Calculated properties

r²SCAN+rVV10 run on 4H-Au (P63/mmc) finished: electronic density of states near the Fermi level (within about 0.2 eV) = 0.274 states/eV per atom, mean Fermi velocity ⟨vF⟩ = 13.98 10⁵ m/s
DFT (PBEsol) run on cubic InNbCu4 (F-43m, no. 216) finished: compression modulus = 156 GPa
DFT (PBEsol) run on rhombohedral LuCdPO (R-3m, no. 166), on the lattice of LuZnPO finished: calculated Eg = 0.38 eV
PBEsol+SOC run on MnCo5Sb (P4/mmm) finished: maximum absolute local orbital moment = 0.020 μB
M06-SX run on monoclinic Ba2MgCaSe4 (P2/m, no. 10) finished: calculated Eg = 2.75 eV
rVV10 run on monoclinic ordered TaSe0.75S1.25 (Cm, no. 8) (remark: without LO-TO splitting) finished: ω_max(Γ) = 339 cm^-1
DFT (PBEsol) run on Hg2ZnSe3 (Imm2) (remark: doubtful: differences from other cells or methods may come from unequal k-meshes, smearings or other settings) finished: highest Γ-point phonon frequency of the simulation cell = 210.1 cm^-1
DFT (r2SCAN) run on GaAl2AsBi2 (P3m1) (remark: without LO-TO splitting) finished: ω_max(Γ) = 347 cm^-1